Relaxed structures from a DFT study of these cases:
- the etch step (*Si)2(*SiH)SiBr + Br2(g) → (*Si)2SiBr2 + *SiHBr (Br2 breaking the Si-Si dimer bond) on Si(100)-(2×1), with one H on each dimer atom
- the etch step Br2(g) → Br (held as an anion, near the surface but with no covalent bond to it) + Br (on a further Si and its neighbour Si), with the surface's Si-Si parted (the first reaction of Br2 near the Si-Si dimer bond of (*Si)2(*SiH)SiBr) on Si(100)-(2×1), with one H on each dimer atom

They can include metastable forms, forms that only their symmetry keeps from distorting, and reference structures, such as a clean host or a free molecule. Many lattices were held, and may come from another functional. Learned potentials proposed many of the starting structures, and made any amorphous part.

A slab (3 Br, 23 H and 56 Si atoms), relaxed in r2SCAN+rVV10 with the first 32 atoms held:
82
Lattice="10.8715 0 0 0 10.8715 0 0 0 27.5" pbc="T T F"
H 0.806 0.806 6.005
H 6.239 0.804 6
H 1.912 1.912 6.005
H 7.35 1.914 6
H 3.524 3.524 6.005
H 8.957 3.522 6
H 4.63 4.63 6.005
H 10.068 4.632 6
H 0.804 6.239 6
H 6.242 6.242 6.005
H 7.348 7.348 6.005
H 1.914 7.35 6
H 3.522 8.957 6
H 8.959 8.959 6.005
H 4.632 10.068 6
H 10.066 10.066 6.005
Si 0 0 6.928
Si 5.436 0 6.928
Si 2.718 2.718 6.928
Si 8.154 2.718 6.928
Si 0 5.436 6.928
Si 5.436 5.436 6.928
Si 2.718 8.154 6.928
Si 8.154 8.154 6.928
Si 4.077 1.359 8.287
Si 9.513 1.359 8.287
Si 1.359 4.077 8.287
Si 6.795 4.077 8.287
Si 4.077 6.795 8.287
Si 9.513 6.795 8.287
Si 1.359 9.513 8.287
Si 6.795 9.513 8.287
Si 8.131 0.024 9.642
Si 5.461 2.693 9.641
Si 10.847 2.742 9.641
Si 8.176 5.412 9.641
Si 2.695 5.46 9.642
Si 0.023 8.131 9.641
Si 5.412 8.176 9.642
Si 2.742 10.848 9.641
Si 1.356 1.356 10.91
Si 4.079 4.077 10.911
Si 6.795 6.795 10.915
Si 9.513 9.513 10.914
Si 6.796 1.359 11.083
Si 9.509 4.076 11.081
Si 1.36 6.796 11.081
Si 4.077 9.512 11.08
Si 2.722 2.713 12.218
Si 5.44 5.428 12.231
Si 8.155 8.153 12.227
Si 0.001 10.87 12.23
Si 8.156 2.717 12.486
Si 10.864 5.442 12.477
Si 2.714 8.159 12.483
Si 5.439 10.866 12.48
Si 9.592 1.279 13.723
Si 3.998 1.428 13.71
Si 1.418 3.989 13.7
Si 6.725 4.153 13.729
Si 4.167 6.735 13.715
Si 9.431 6.872 13.723
Si 6.874 9.431 13.721
Si 1.279 9.59 13.729
Si 2.213 0.509 14.942
Si 0.508 2.208 14.944
Si 4.941 3.2 14.935
Si 3.241 4.906 14.866
Si 10.363 8.657 14.946
Si 8.661 10.362 14.943
Si 7.651 5.941 14.953
Si 5.952 7.648 14.955
H 2.6 0.145 16.336
H 0.131 2.602 16.332
H 5.273 2.828 16.338
H 8.054 5.56 16.335
H 5.558 8.047 16.334
H 10.74 8.278 16.338
H 8.281 10.744 16.334
Br 2.58 5.481 16.972
Br 5.295 5.388 18.301
Br 7.389 5.254 19.315

A slab (3 Br, 23 H and 56 Si atoms), relaxed in r2SCAN+rVV10 with the first 32 atoms held:
82
Lattice="10.8715 0 0 0 10.8715 0 0 0 27.5" pbc="T T F"
H 0.806 0.806 6.005
H 6.239 0.804 6
H 1.912 1.912 6.005
H 7.35 1.914 6
H 3.524 3.524 6.005
H 8.957 3.522 6
H 4.63 4.63 6.005
H 10.068 4.632 6
H 0.804 6.239 6
H 6.242 6.242 6.005
H 7.348 7.348 6.005
H 1.914 7.35 6
H 3.522 8.957 6
H 8.959 8.959 6.005
H 4.632 10.068 6
H 10.066 10.066 6.005
Si 0 0 6.928
Si 5.436 0 6.928
Si 2.718 2.718 6.928
Si 8.154 2.718 6.928
Si 0 5.436 6.928
Si 5.436 5.436 6.928
Si 2.718 8.154 6.928
Si 8.154 8.154 6.928
Si 4.077 1.359 8.287
Si 9.513 1.359 8.287
Si 1.359 4.077 8.287
Si 6.795 4.077 8.287
Si 4.077 6.795 8.287
Si 9.513 6.795 8.287
Si 1.359 9.513 8.287
Si 6.795 9.513 8.287
Si 8.13 0.025 9.641
Si 5.461 2.694 9.641
Si 10.846 2.742 9.641
Si 8.176 5.412 9.641
Si 2.697 5.459 9.642
Si 0.023 8.13 9.641
Si 5.412 8.175 9.643
Si 2.741 10.848 9.641
Si 1.356 1.358 10.91
Si 4.079 4.076 10.913
Si 6.794 6.791 10.916
Si 9.514 9.515 10.912
Si 6.796 1.36 11.083
Si 9.509 4.076 11.081
Si 1.362 6.796 11.079
Si 4.076 9.513 11.081
Si 0.001 -0.001 12.229
Si 2.717 2.716 12.22
Si 5.442 5.425 12.236
Si 8.148 8.161 12.223
Si 5.435 0 12.48
Si 8.157 2.715 12.488
Si 0.001 5.436 12.474
Si 2.716 8.157 12.482
Si 9.595 1.28 13.723
Si 3.995 1.434 13.711
Si 1.427 3.994 13.71
Si 6.716 4.137 13.741
Si 4.16 6.724 13.714
Si 9.451 6.887 13.704
Si 6.871 9.44 13.722
Si 1.281 9.592 13.725
Si 2.214 0.507 14.942
Si 0.51 2.21 14.947
Si 3.225 4.925 14.907
Si 7.647 5.964 14.899
Si 5.94 7.656 14.946
Si 10.365 8.666 14.947
Si 8.66 10.368 14.944
Si 4.92 3.205 14.953
H 2.599 0.121 16.33
H 0.129 2.598 16.335
H 5.246 2.799 16.346
H 8.128 5.624 16.298
H 5.571 8.022 16.341
H 10.74 8.272 16.335
H 8.278 10.753 16.334
Br 2.602 5.55 16.973
Br 6.766 4.983 17.904
Br 5.455 4.17 19.653

A slab (3 Br, 23 H and 56 Si atoms), relaxed in r2SCAN+rVV10 with the first 32 atoms held:
82
Lattice="10.8715 0 0 0 10.8715 0 0 0 27.5" pbc="T T F"
H 0.806 0.806 6.005
H 6.239 0.804 6
H 1.912 1.912 6.005
H 7.35 1.914 6
H 3.524 3.524 6.005
H 8.957 3.522 6
H 4.63 4.63 6.005
H 10.068 4.632 6
H 0.804 6.239 6
H 6.242 6.242 6.005
H 7.348 7.348 6.005
H 1.914 7.35 6
H 3.522 8.957 6
H 8.959 8.959 6.005
H 4.632 10.068 6
H 10.066 10.066 6.005
Si 0 0 6.928
Si 5.436 0 6.928
Si 2.718 2.718 6.928
Si 8.154 2.718 6.928
Si 0 5.436 6.928
Si 5.436 5.436 6.928
Si 2.718 8.154 6.928
Si 8.154 8.154 6.928
Si 4.077 1.359 8.287
Si 9.513 1.359 8.287
Si 1.359 4.077 8.287
Si 6.795 4.077 8.287
Si 4.077 6.795 8.287
Si 9.513 6.795 8.287
Si 1.359 9.513 8.287
Si 6.795 9.513 8.287
Si 8.13 0.024 9.643
Si 5.461 2.694 9.642
Si 10.847 2.741 9.642
Si 8.176 5.412 9.64
Si 2.696 5.458 9.642
Si 0.023 8.131 9.642
Si 5.414 8.176 9.642
Si 2.741 10.849 9.639
Si 1.36 1.359 10.911
Si 4.08 4.076 10.914
Si 6.795 6.792 10.915
Si 9.514 9.515 10.915
Si 6.797 1.36 11.085
Si 9.506 4.073 11.08
Si 1.359 6.795 11.079
Si 4.078 9.516 11.077
Si 0.004 0.001 12.229
Si 2.722 2.715 12.224
Si 5.444 5.425 12.233
Si 8.156 8.153 12.227
Si 5.432 0.004 12.481
Si 8.15 2.719 12.493
Si 10.865 5.435 12.472
Si 2.719 8.159 12.474
Si 9.6 1.29 13.724
Si 3.999 1.437 13.725
Si 1.42 3.993 13.702
Si 6.718 4.149 13.744
Si 4.16 6.73 13.705
Si 9.433 6.865 13.717
Si 6.856 9.426 13.715
Si 1.291 9.593 13.719
Si 2.214 0.508 14.947
Si 4.917 3.227 14.95
Si 3.218 4.932 14.886
Si 5.943 7.639 14.948
Si 10.389 8.638 14.933
Si 8.683 10.335 14.886
Si 0.514 2.212 14.952
Si 7.652 5.943 14.95
H 2.593 0.126 16.338
H 0.141 2.604 16.34
H 8.042 5.583 16.341
H 5.558 8.025 16.336
H 10.744 8.283 16.337
H 8.312 10.646 16.33
H 5.214 2.888 16.367
Br 2.611 5.542 16.963
Br 7.892 1.631 17.287
Br 7.349 3.506 18.591

A slab (3 Br, 23 H and 56 Si atoms), relaxed in r2SCAN+rVV10 with the first 32 atoms held:
82
Lattice="10.8715 0 0 0 10.8715 0 0 0 27.5" pbc="T T F"
H 0.806 0.806 6.005
H 6.239 0.804 6
H 1.912 1.912 6.005
H 7.35 1.914 6
H 3.524 3.524 6.005
H 8.957 3.522 6
H 4.63 4.63 6.005
H 10.068 4.632 6
H 0.804 6.239 6
H 6.242 6.242 6.005
H 7.348 7.348 6.005
H 1.914 7.35 6
H 3.522 8.957 6
H 8.959 8.959 6.005
H 4.632 10.068 6
H 10.066 10.066 6.005
Si 0 0 6.928
Si 5.436 0 6.928
Si 2.718 2.718 6.928
Si 8.154 2.718 6.928
Si 0 5.436 6.928
Si 5.436 5.436 6.928
Si 2.718 8.154 6.928
Si 8.154 8.154 6.928
Si 4.077 1.359 8.287
Si 9.513 1.359 8.287
Si 1.359 4.077 8.287
Si 6.795 4.077 8.287
Si 4.077 6.795 8.287
Si 9.513 6.795 8.287
Si 1.359 9.513 8.287
Si 6.795 9.513 8.287
Si 8.121 0.028 9.637
Si 5.46 2.688 9.64
Si 8.177 5.413 9.643
Si 2.693 5.453 9.639
Si 0.017 8.132 9.641
Si 5.415 8.175 9.624
Si 2.74 10.86 9.64
Si 10.863 2.739 9.666
Si 4.096 4.084 10.91
Si 6.807 6.821 10.901
Si 9.503 9.524 10.901
Si 1.398 1.369 10.964
Si 4.065 9.498 11.045
Si 6.777 1.348 11.089
Si 9.497 4.067 11.094
Si 1.354 6.783 11.069
Si 10.847 0.016 12.218
Si 5.425 5.48 12.194
Si 8.154 8.174 12.236
Si 2.791 2.754 12.304
Si 2.693 8.172 12.447
Si 8.127 2.699 12.498
Si -0.001 5.427 12.479
Si 5.451 10.793 12.465
Si 3.894 1.188 13.703
Si 9.566 1.27 13.732
Si 1.421 3.987 13.745
Si 6.742 4.246 13.666
Si 4.154 6.782 13.673
Si 9.456 6.888 13.7
Si 1.201 9.541 13.678
Si 6.872 9.413 13.775
Si 3.115 5.098 14.927
Si 7.685 5.982 14.899
Si 2.083 0.398 14.95
Si 0.482 2.189 14.956
Si 5.933 7.625 14.975
Si 10.338 8.646 14.954
Si 8.653 10.364 14.984
Si 5.123 3.886 15.31
Br 5.115 1.596 15.813
H 0.118 2.572 16.348
H 8.052 5.531 16.271
H 10.774 8.26 16.324
H 2.515 10.869 16.316
H 5.522 7.907 16.372
H 8.298 10.762 16.371
H 5.62 4.357 16.631
Br 2.369 5.862 16.888
Br 5.618 10.233 17.608

A slab (3 Br, 23 H and 56 Si atoms), relaxed in r2SCAN+rVV10 with the first 32 atoms held:
82
Lattice="10.8715 0 0 0 10.8715 0 0 0 27.5" pbc="T T F"
H 0.806 0.806 6.005
H 6.239 0.804 6
H 1.912 1.912 6.005
H 7.35 1.914 6
H 3.524 3.524 6.005
H 8.957 3.522 6
H 4.63 4.63 6.005
H 10.068 4.632 6
H 0.804 6.239 6
H 6.242 6.242 6.005
H 7.348 7.348 6.005
H 1.914 7.35 6
H 3.522 8.957 6
H 8.959 8.959 6.005
H 4.632 10.068 6
H 10.066 10.066 6.005
Si 0 0 6.928
Si 5.436 0 6.928
Si 2.718 2.718 6.928
Si 8.154 2.718 6.928
Si 0 5.436 6.928
Si 5.436 5.436 6.928
Si 2.718 8.154 6.928
Si 8.154 8.154 6.928
Si 4.077 1.359 8.287
Si 9.513 1.359 8.287
Si 1.359 4.077 8.287
Si 6.795 4.077 8.287
Si 4.077 6.795 8.287
Si 9.513 6.795 8.287
Si 1.359 9.513 8.287
Si 6.795 9.513 8.287
Si 8.131 0.022 9.643
Si 5.461 2.692 9.641
Si 10.849 2.741 9.64
Si 8.176 5.413 9.641
Si 2.694 5.459 9.642
Si 0.021 8.132 9.642
Si 5.413 8.177 9.642
Si 2.743 10.849 9.641
Si 1.357 1.357 10.912
Si 4.077 4.073 10.909
Si 6.799 6.798 10.915
Si 9.51 9.511 10.918
Si 6.795 1.357 11.083
Si 9.51 4.075 11.076
Si 1.357 6.797 11.079
Si 4.081 9.516 11.08
Si 2.72 2.714 12.225
Si 5.437 5.43 12.221
Si 8.151 8.157 12.239
Si 0.001 10.87 12.228
Si 8.163 2.709 12.48
Si 10.861 5.44 12.475
Si 2.715 8.163 12.473
Si 5.444 10.865 12.489
Si 9.595 1.275 13.724
Si 3.995 1.421 13.72
Si 1.414 3.992 13.704
Si 6.74 4.16 13.711
Si 4.162 6.737 13.698
Si 9.436 6.872 13.727
Si 6.875 9.436 13.743
Si 1.284 9.591 13.72
Si 0.506 2.209 14.947
Si 4.917 3.246 14.876
Si 3.209 4.946 14.881
Si 7.644 5.947 14.947
Si 10.375 8.656 14.942
Si 2.207 0.505 14.95
Si 5.937 7.644 14.951
Si 8.677 10.359 14.953
H 2.582 0.119 16.339
H 0.127 2.599 16.335
H 5.251 2.971 16.334
H 8.013 5.556 16.338
H 5.532 8.003 16.338
H 10.758 8.279 16.332
H 8.34 10.733 16.352
Br 2.663 5.508 16.986
Br 5.642 1.101 17.289
Br 6.119 10.085 18.595

A slab (3 Br, 23 H and 56 Si atoms), relaxed in r2SCAN+rVV10 with the first 32 atoms held:
82
Lattice="10.8715 0 0 0 10.8715 0 0 0 27.5" pbc="T T F"
H 0.806 0.806 6.005
H 6.239 0.804 6
H 1.912 1.912 6.005
H 7.35 1.914 6
H 3.524 3.524 6.005
H 8.957 3.522 6
H 4.63 4.63 6.005
H 10.068 4.632 6
H 0.804 6.239 6
H 6.242 6.242 6.005
H 7.348 7.348 6.005
H 1.914 7.35 6
H 3.522 8.957 6
H 8.959 8.959 6.005
H 4.632 10.068 6
H 10.066 10.066 6.005
Si 0 0 6.928
Si 5.436 0 6.928
Si 2.718 2.718 6.928
Si 8.154 2.718 6.928
Si 0 5.436 6.928
Si 5.436 5.436 6.928
Si 2.718 8.154 6.928
Si 8.154 8.154 6.928
Si 4.077 1.359 8.287
Si 9.513 1.359 8.287
Si 1.359 4.077 8.287
Si 6.795 4.077 8.287
Si 4.077 6.795 8.287
Si 9.513 6.795 8.287
Si 1.359 9.513 8.287
Si 6.795 9.513 8.287
Si 8.131 0.025 9.641
Si 5.46 2.693 9.642
Si 10.846 2.743 9.641
Si 8.175 5.412 9.641
Si 2.696 5.46 9.643
Si 0.023 8.131 9.642
Si 5.413 8.174 9.642
Si 2.741 10.849 9.64
Si 1.354 1.357 10.91
Si 4.081 4.079 10.914
Si 6.795 6.794 10.917
Si 9.512 9.515 10.912
Si 6.797 1.36 11.083
Si 9.509 4.076 11.081
Si 1.359 6.796 11.081
Si 4.076 9.51 11.077
Si 0 -0.001 12.231
Si 2.713 2.723 12.218
Si 5.444 5.426 12.238
Si 8.152 8.159 12.225
Si 8.159 2.714 12.488
Si 10.863 5.442 12.476
Si 2.714 8.159 12.481
Si 5.441 10.861 12.475
Si 9.594 1.279 13.726
Si 3.985 1.412 13.693
Si 1.415 3.996 13.71
Si 6.739 4.154 13.743
Si 4.164 6.733 13.714
Si 9.433 6.88 13.713
Si 6.874 9.433 13.727
Si 1.277 9.589 13.727
Si 2.206 0.508 14.944
Si 4.904 3.217 14.878
Si 3.216 4.934 14.894
Si 10.362 8.659 14.945
Si 8.661 10.365 14.947
Si 0.505 2.212 14.95
Si 7.661 5.955 14.955
Si 5.948 7.646 14.953
H 2.608 0.136 16.331
H 0.123 2.6 16.338
H 5.147 2.778 16.314
H 8.085 5.613 16.339
H 5.561 8.023 16.343
H 10.74 8.274 16.335
H 8.28 10.748 16.338
Br 2.673 5.481 17.002
Br 6.631 3.311 17.713
Br 8.21 3.868 19.354

A slab (3 Br, 23 H and 56 Si atoms), relaxed in r2SCAN+rVV10 with the first 32 atoms held:
82
Lattice="10.8715 0 0 0 10.8715 0 0 0 27.5" pbc="T T F"
H 0.806 0.806 6.005
H 6.239 0.804 6
H 1.912 1.912 6.005
H 7.35 1.914 6
H 3.524 3.524 6.005
H 8.957 3.522 6
H 4.63 4.63 6.005
H 10.068 4.632 6
H 0.804 6.239 6
H 6.242 6.242 6.005
H 7.348 7.348 6.005
H 1.914 7.35 6
H 3.522 8.957 6
H 8.959 8.959 6.005
H 4.632 10.068 6
H 10.066 10.066 6.005
Si 0 0 6.928
Si 5.436 0 6.928
Si 2.718 2.718 6.928
Si 8.154 2.718 6.928
Si 0 5.436 6.928
Si 5.436 5.436 6.928
Si 2.718 8.154 6.928
Si 8.154 8.154 6.928
Si 4.077 1.359 8.287
Si 9.513 1.359 8.287
Si 1.359 4.077 8.287
Si 6.795 4.077 8.287
Si 4.077 6.795 8.287
Si 9.513 6.795 8.287
Si 1.359 9.513 8.287
Si 6.795 9.513 8.287
Si 8.131 0.022 9.643
Si 5.461 2.691 9.641
Si 10.849 2.742 9.64
Si 8.175 5.414 9.641
Si 2.694 5.459 9.642
Si 0.021 8.132 9.642
Si 5.413 8.177 9.642
Si 2.743 10.849 9.64
Si 1.357 1.357 10.911
Si 4.077 4.072 10.91
Si 6.798 6.798 10.916
Si 9.51 9.511 10.918
Si 6.796 1.357 11.084
Si 9.51 4.076 11.077
Si 1.358 6.797 11.08
Si 4.081 9.517 11.079
Si 2.721 2.713 12.225
Si 5.438 5.429 12.221
Si 8.15 8.157 12.239
Si 0.002 10.87 12.228
Si 8.162 2.71 12.481
Si 10.861 5.44 12.475
Si 2.715 8.164 12.472
Si 5.443 10.866 12.489
Si 9.595 1.276 13.723
Si 3.995 1.422 13.721
Si 1.415 3.992 13.703
Si 6.738 4.158 13.713
Si 4.163 6.737 13.696
Si 9.435 6.872 13.727
Si 6.875 9.437 13.743
Si 1.284 9.591 13.72
Si 2.207 0.506 14.95
Si 0.506 2.21 14.946
Si 4.917 3.245 14.882
Si 3.209 4.946 14.879
Si 7.644 5.947 14.947
Si 5.936 7.644 14.949
Si 10.375 8.656 14.941
Si 8.677 10.359 14.952
H 2.581 0.122 16.34
H 0.128 2.601 16.334
H 5.248 2.967 16.339
H 8.012 5.559 16.339
H 5.531 8.001 16.336
H 10.757 8.28 16.333
H 8.344 10.733 16.352
Br 2.647 5.519 16.978
Br 5.659 1.083 17.285
Br 6.171 10.068 18.58

A slab (3 Br, 23 H and 56 Si atoms), relaxed in r2SCAN+rVV10 with the first 32 atoms held:
82
Lattice="10.8715 0 0 0 10.8715 0 0 0 27.5" pbc="T T F"
H 0.806 0.806 6.005
H 6.239 0.804 6
H 1.912 1.912 6.005
H 7.35 1.914 6
H 3.524 3.524 6.005
H 8.957 3.522 6
H 4.63 4.63 6.005
H 10.068 4.632 6
H 0.804 6.239 6
H 6.242 6.242 6.005
H 7.348 7.348 6.005
H 1.914 7.35 6
H 3.522 8.957 6
H 8.959 8.959 6.005
H 4.632 10.068 6
H 10.066 10.066 6.005
Si 0 0 6.928
Si 5.436 0 6.928
Si 2.718 2.718 6.928
Si 8.154 2.718 6.928
Si 0 5.436 6.928
Si 5.436 5.436 6.928
Si 2.718 8.154 6.928
Si 8.154 8.154 6.928
Si 4.077 1.359 8.287
Si 9.513 1.359 8.287
Si 1.359 4.077 8.287
Si 6.795 4.077 8.287
Si 4.077 6.795 8.287
Si 9.513 6.795 8.287
Si 1.359 9.513 8.287
Si 6.795 9.513 8.287
Si 8.131 0.022 9.643
Si 5.461 2.691 9.641
Si 10.849 2.741 9.64
Si 8.176 5.413 9.641
Si 2.694 5.459 9.642
Si 0.021 8.131 9.642
Si 5.413 8.177 9.642
Si 2.743 10.849 9.64
Si 1.358 1.356 10.91
Si 4.077 4.073 10.91
Si 6.798 6.798 10.916
Si 9.51 9.511 10.918
Si 6.795 1.356 11.084
Si 9.51 4.075 11.077
Si 1.357 6.796 11.08
Si 4.081 9.516 11.08
Si 2.721 2.712 12.224
Si 5.437 5.429 12.222
Si 8.15 8.156 12.239
Si 0.002 10.869 12.227
Si 8.162 2.709 12.481
Si 10.861 5.439 12.475
Si 2.715 8.163 12.473
Si 5.443 10.865 12.49
Si 9.595 1.274 13.722
Si 3.994 1.421 13.721
Si 1.414 3.99 13.703
Si 6.738 4.158 13.713
Si 4.162 6.736 13.699
Si 9.435 6.871 13.726
Si 6.875 9.435 13.745
Si 1.284 9.591 13.72
Si 0.506 2.208 14.946
Si 4.917 3.243 14.881
Si 3.208 4.944 14.881
Si 7.645 5.945 14.949
Si 10.376 8.654 14.941
Si 2.206 0.504 14.951
Si 5.937 7.642 14.953
Si 8.678 10.358 14.952
H 2.581 0.118 16.34
H 0.124 2.599 16.333
H 5.251 2.965 16.336
H 8.02 5.553 16.338
H 5.528 8.001 16.339
H 10.759 8.276 16.331
H 8.346 10.734 16.352
Br 2.644 5.509 16.981
Br 5.687 1.087 17.303
Br 6.227 10.083 18.601

A slab (3 Br, 23 H and 56 Si atoms), relaxed in r2SCAN+rVV10 with the first 32 atoms held:
82
Lattice="10.8715 0 0 0 10.8715 0 0 0 27.5" pbc="T T F"
H 0.806 0.806 6.005
H 6.239 0.804 6
H 1.912 1.912 6.005
H 7.35 1.914 6
H 3.524 3.524 6.005
H 8.957 3.522 6
H 4.63 4.63 6.005
H 10.068 4.632 6
H 0.804 6.239 6
H 6.242 6.242 6.005
H 7.348 7.348 6.005
H 1.914 7.35 6
H 3.522 8.957 6
H 8.959 8.959 6.005
H 4.632 10.068 6
H 10.066 10.066 6.005
Si 0 0 6.928
Si 5.436 0 6.928
Si 2.718 2.718 6.928
Si 8.154 2.718 6.928
Si 0 5.436 6.928
Si 5.436 5.436 6.928
Si 2.718 8.154 6.928
Si 8.154 8.154 6.928
Si 4.077 1.359 8.287
Si 9.513 1.359 8.287
Si 1.359 4.077 8.287
Si 6.795 4.077 8.287
Si 4.077 6.795 8.287
Si 9.513 6.795 8.287
Si 1.359 9.513 8.287
Si 6.795 9.513 8.287
Si 8.135 0.017 9.635
Si 5.457 2.695 9.642
Si 10.87 2.742 9.63
Si 8.163 5.424 9.641
Si 2.692 5.462 9.649
Si 0.028 8.126 9.649
Si 5.409 8.163 9.636
Si 2.732 10.855 9.649
Si 1.374 1.386 10.942
Si 4.075 4.079 10.921
Si 6.768 6.784 10.937
Si 9.513 9.512 10.915
Si 9.555 4.106 11.028
Si 6.796 1.35 11.065
Si 1.366 6.797 11.103
Si 4.044 9.467 11.059
Si 0.009 0.007 12.22
Si 8.139 8.153 12.222
Si 2.735 2.761 12.284
Si 5.413 5.408 12.276
Si 8.232 2.727 12.376
Si 5.411 10.814 12.407
Si 10.862 5.454 12.497
Si 2.709 8.136 12.539
Si 6.867 4.15 13.621
Si 3.998 1.335 13.661
Si 9.592 1.312 13.673
Si 9.429 6.911 13.736
Si 6.823 9.425 13.687
Si 1.249 9.602 13.748
Si 1.399 4.013 13.782
Si 4.157 6.684 13.818
Si 5.329 2.874 14.777
Si 7.672 5.932 14.947
Si 10.236 8.789 14.915
Si 8.558 10.456 14.855
Si 2.206 0.506 14.962
Si 0.484 2.195 14.962
H 4.348 3.981 15.012
Si 5.968 7.637 14.974
Si 2.76 5.325 15.214
Br 1.519 6.975 16.118
H 2.612 0.133 16.346
H 0.074 2.552 16.349
H 8.049 5.512 16.326
H 8.221 10.807 16.261
H 5.621 8.031 16.369
H 10.387 8.608 16.384
Br 6.105 2.145 16.731
Br 3.139 4.322 17.217

A slab (3 Br, 23 H and 56 Si atoms), relaxed in r2SCAN+rVV10 with the first 32 atoms held:
82
Lattice="10.8715 0 0 0 10.8715 0 0 0 27.5" pbc="T T F"
H 0.806 0.806 6.005
H 6.239 0.804 6
H 1.912 1.912 6.005
H 7.35 1.914 6
H 3.524 3.524 6.005
H 8.957 3.522 6
H 4.63 4.63 6.005
H 10.068 4.632 6
H 0.804 6.239 6
H 6.242 6.242 6.005
H 7.348 7.348 6.005
H 1.914 7.35 6
H 3.522 8.957 6
H 8.959 8.959 6.005
H 4.632 10.068 6
H 10.066 10.066 6.005
Si 0 0 6.928
Si 5.436 0 6.928
Si 2.718 2.718 6.928
Si 8.154 2.718 6.928
Si 0 5.436 6.928
Si 5.436 5.436 6.928
Si 2.718 8.154 6.928
Si 8.154 8.154 6.928
Si 4.077 1.359 8.287
Si 9.513 1.359 8.287
Si 1.359 4.077 8.287
Si 6.795 4.077 8.287
Si 4.077 6.795 8.287
Si 9.513 6.795 8.287
Si 1.359 9.513 8.287
Si 6.795 9.513 8.287
Si 8.127 0.027 9.647
Si 0.006 2.734 9.642
Si 5.46 2.693 9.644
Si 8.161 5.42 9.633
Si 0.019 8.134 9.641
Si 5.42 8.149 9.642
Si 2.734 10.864 9.633
Si 2.692 5.462 9.65
Si 4.078 4.076 10.921
Si 9.511 9.514 10.917
Si 1.399 1.382 10.957
Si 9.528 4.096 11.02
Si 6.772 6.754 10.957
Si 4.059 9.498 11.021
Si 6.79 1.365 11.09
Si 1.352 6.804 11.086
Si 0.013 0.01 12.222
Si 8.144 8.14 12.22
Si 2.771 2.754 12.309
Si 5.399 5.384 12.309
Si 8.198 2.768 12.421
Si 5.387 10.829 12.422
Si 10.83 5.454 12.461
Si 2.7 8.197 12.462
Si 9.596 1.318 13.668
Si 1.365 4.014 13.712
Si 4.139 6.79 13.713
Si 9.42 6.892 13.741
Si 6.835 9.428 13.667
Si 1.261 9.606 13.743
Si 4.011 1.362 13.755
Si 6.793 4.143 13.753
H 6.877 1.277 14.407
Si 8.603 10.421 14.839
Si 5.873 2.283 14.861
Si 10.278 8.746 14.918
Si 2.189 0.51 14.981
Si 0.484 2.214 14.956
Si 2.738 5.414 14.983
Si 7.645 5.963 14.98
Si 5.941 7.668 14.956
H 8.247 10.777 16.24
H 0.08 2.603 16.337
H 5.551 8.071 16.337
H 2.555 0.131 16.375
Br 3.93 4.22 16.445
H 8.023 5.597 16.375
Br 1.501 6.638 16.377
H 10.483 8.542 16.374
Br 6.195 1.97 17.067
